InF3 [R-3c, #167] | AFQMC on cohesion (with the RPA's size correction) | atomisation energy per atom calculated with AFQMC 4.032 eV atom⁻¹ | relative correlation contribution to the cohesive energy 30 % [experiment: cohesive energy 4.31 eV per atom (heats of formation)]
MgInAlS4 [I-4, #82] | AFQMC on cohesion (with the RPA's size correction) | atomisation energy per atom calculated with AFQMC 4.075 eV atom⁻¹ | relative correlation contribution to the cohesive energy 34 %